DFT results

DFT (LDA) run on Bi3AsSe6 [R3m], +2% (0001) biaxial strain, out-of-plane dimension fixed finished: E(ε) − E(0) = 8.097 meV per atom, average in-plane normal stress (+ tensile, − compressive) = 2.409 GPa
DFT-PBEsol run on ordered Ba0.5Ca0.5As [P-6m2], +2% strain applied along the [1-100] axis finished: E(ε) − E(0) = 2.108 meV per atom, uniaxial tensile stress (negative in compression) = 1.149 GPa
EAM (force field) run on PdCo3Ni2 [P-6m2], -1.5% (11-20) biaxial strain, out-of-plane dimension fixed finished: E(ε) − E(0) = 6.564 meV per atom, average in-plane normal stress (+ tensile, − compressive) = -6.131 GPa
PET-MAD-S 1.6 (machine-learned potential) run on Sn2SrBaN4 [I-4], +1% strain applied along the [110] axis finished: E(ε) − E(0) = 0.077 meV per atom, uniaxial tensile stress (negative in compression) = 0.205 GPa
BLYP+D3 run on GaIn4P3Sb2 [R3m], (11-20) in-plane biaxial strain of -0.8% finished: E(ε) − E(0) = 1.080 meV per atom, average in-plane normal stress (+ tensile, − compressive) = -0.741 GPa
BEEF-vdW run on rhombohedral Sb2Te3 [R-3m], under +3.6% shear between [11-20] and [0001] finished: E(ε) − E(0) = 1.980 meV per atom, shear stress σs = 0.494 GPa
rigid-ion Morse (force field) run on θ-Al2O3 [C2/m], (001) in-plane biaxial strain of -1% finished: E(ε) − E(0) = 1.708 meV per atom, average in-plane normal stress (+ tensile, − compressive) = -3.050 GPa
r²SCAN+D4 run on Lu2O2Te [P-3m1], -0.5% biaxial strain in the (10-10) plane finished: E(ε) − E(0) = 0.619 meV per atom, average in-plane normal stress (+ tensile, − compressive) = -1.129 GPa
DFT-PBEsol run on ordered CaS0.5Se0.5 [P4/mmm], (001) in-plane biaxial strain of -1.5% finished: E(ε) − E(0) = 5.102 meV per atom, average in-plane normal stress (+ tensile, − compressive) = -2.348 GPa
DFT-r2SCAN run on anti-ReO3 Cu3N, (110) in-plane biaxial strain of +2.4% finished: E(ε) − E(0) = 7.995 meV per atom, average in-plane normal stress (+ tensile, − compressive) = 3.848 GPa
PET-OMAD-S (machine-learned potential) run on rocksalt HfC, (111) in-plane biaxial strain of +1% finished: E(ε) − E(0) = 3.278 meV per atom, average in-plane normal stress (+ tensile, − compressive) = 4.258 GPa
PET-MAD-S 1.6 (machine-learned potential) run on PtCaAs2O8 [C2/m], +2% (001) biaxial strain, out-of-plane dimension fixed finished: E(ε) − E(0) = 6.052 meV per atom, average in-plane normal stress (+ tensile, − compressive) = 3.646 GPa
GFN1-xTB (tight binding) run on Mo3S3Se2Te [P3m1], +1.6% strain applied along the [1-100] axis (remark: doubtful: it relaxed to a cell whose proportions differ from the given one's by over 8%) finished: E(ε) − E(0) = 1.959 meV per atom, uniaxial tensile stress (negative in compression) = 2.060 GPa
PET-MAD-S 1.6 (machine-learned potential) run on AlPd [P2_13], (001) in-plane biaxial strain of -1% finished: E(ε) − E(0) = 2.389 meV per atom, average in-plane normal stress (+ tensile, − compressive) = -2.687 GPa
GFN1-xTB (tight binding) run on ZrS3 [P2_1/m], (001) in-plane biaxial strain of -1.2% (remark: doubtful: it relaxed to a cell whose proportions differ from the given one's by over 8%) finished: E(ε) − E(0) = 2.027 meV per atom, average in-plane normal stress (+ tensile, − compressive) = -1.459 GPa
PET-OMAD-S+D3(BJ) (machine-learned potential) run on HgZn2CdSeTe3 [Cm], (001) in-plane biaxial strain of +2% finished: E(ε) − E(0) = 3.135 meV per atom, average in-plane normal stress (+ tensile, − compressive) = 0.860 GPa
rVV10 run on BN [P-6m2], -4.5% uniaxial strain along [1-100] finished: E(ε) − E(0) = 49.84 meV per atom, uniaxial tensile stress (negative in compression) = -39.68 GPa
WC run on Zn3BeTe4 [I-42m], +2% (001) biaxial strain, out-of-plane dimension fixed finished: E(ε) − E(0) = 6.656 meV per atom, average in-plane normal stress (+ tensile, − compressive) = 2.191 GPa
MACE-MPA-0 (machine-learned potential) run on Li2MgSiTe4 [I-42m], -2% strain applied along the [100] axis finished: E(ε) − E(0) = 0.792 meV per atom, uniaxial tensile stress (negative in compression) = -0.399 GPa
AM05 run on HfSiC2 [Pmc2_1], -3.6% (001) biaxial strain, out-of-plane dimension fixed finished: E(ε) − E(0) = 53.32 meV per atom, average in-plane normal stress (+ tensile, − compressive) = -20.23 GPa
DFT-r2SCAN run on Rb2Ca2SbBi [P4mm], -1.5% uniaxial strain along [100] finished: E(ε) − E(0) = 0.986 meV per atom, uniaxial tensile stress (negative in compression) = -0.500 GPa
optB88-vdW run on TlCs3F4 [R3m], (0001) in-plane biaxial strain of +1% finished: E(ε) − E(0) = 0.476 meV per atom, average in-plane normal stress (+ tensile, − compressive) = 0.319 GPa
DFT-r2SCAN run on Cu2TlCsBr3Cl [P1], (001) in-plane biaxial strain of -2.4% finished: E(ε) − E(0) = 2.380 meV per atom, average in-plane normal stress (+ tensile, − compressive) = -0.490 GPa
PET-OMat-S (machine-learned potential) run on Co2NiAl [P4/mmm], -3% uniaxial strain along [110] finished: E(ε) − E(0) = 7.579 meV per atom, uniaxial tensile stress (negative in compression) = -7.791 GPa